DFT results

ZnEt2 adsorbed on bare 4H-SiC(11-20), coverage 0.93 per nm², intact by r2SCAN+rVV10 (remark: at best metastable, as a reacted form is lower in r2SCAN+rVV10) => length of the shortest adsorbate-to-surface Zn-Si bond 2.57 angstrom, length of the shortest adsorbate-to-surface C-Si bond 2.01 angstrom, length of the shortest adsorbate-to-surface Zn-C bond 2.03 angstrom, largest change in Zn–C bond distance upon adsorption 0.341 angstrom, largest change in C–H bond distance upon adsorption 0.028 angstrom